Computed values

Task: estimate the rev-vdW-DF2 result for C6H8As2O4S [P21/m] (remark: doubtful: it includes the strain energy of another functional's geometry).
Answer: formation energy -0.2 eV/atom